crystal	space group	functional	ΔHf [eV/atom]	measured
BeCN2	P2_1/c	r2SCAN+rVV10	-0.65	-
B1 CrN	-	r2SCAN meta-GGA	-0.86	formation enthalpy -123 kJ/mol (298 K)